Computed values

Crystal  Space group  Functional  Bulk modulus K [GPa]
TaMo2S6  P6_3/mcm, No. 193  DFT-r2SCAN  42